{"formula": "a-In-Ga-O (cation ratio In:Ga = 1:5)", "case": "Ga atom (bonded to 4 O at 1.81 to 1.88 Å), quenched structure 4, no defects", "xc": "LAK on r2SCAN geometries", "remark": "such values missed their lab check; a learned potential made the glass", "quadrupole coupling C_Q of ⁷¹Ga [MHz]": 23.0}